We ran HSE06 on a PdAu$_{8}$(110) slab (I4/mmm) (18.2 Å thick) and found that its calculated band gap is 0.0 eV.
We ran PBEsol on a RhPt$_{2}$Al$_{3}$(110) slab (P4/mmm) (8.2 Å thick) and found that its calculated band gap is 0.0 eV.
We ran HSE12 on a BaGeO$_{3}$(100) slab (P2$_{1}$2$_{1}$2$_{1}$) (6.8 Å thick) and found that its calculated band gap is 5.6 eV.
We ran HSE06 on CdS (P4$_{2}$/mnm) and found that its calculated band gap is 2.3 eV. Measurements on CdS (phase not stated) find a band gap of 2.4 eV (bulk macrocrystals).